Within DFT-r2SCAN, a neutral Cs interstitial in Cs2MoF5 (space group P4/mmm) (32-atom cell) is found to have a largest shift of a host atom of 0.397 Å.
A neutral Cu interstitial in KNiIrCl6 (space group P312) (27-atom cell) was studied in DFT-PBEsol, where its largest shift of a host atom equals 0.237 Å.
Within DFT-r2SCAN, neutral O_{i} in Sc2GeTe (space group R-3m, no. 166) (28-atom cell) is found to have a largest shift of a host atom of 0.512 Å.
Within DFT-r2SCAN, a neutral H interstitial in GeSi4C2 (space group Cm) (42-atom cell) is found to have a largest shift of a host atom of 0.146 Å.